First-principles data

compound	case	theory	remark	¹⁷O NQCC [MHz]	atomic spin population (Voronoi partitioning) [electrons]
ferroelectric orthorhombic HfO2	Lu_Hf, charge 0, spin 1/2, about C1 symmetry, nucleus: O with 3 Hf at 2.05 to 2.15 Å, 2.72 Å from the atom with the most spin	r2SCAN on HSE06 geometries	a lower, rearranged state exists; the defect's images may have set the spin's place; the electron may be partly the host's own	0.91	0.049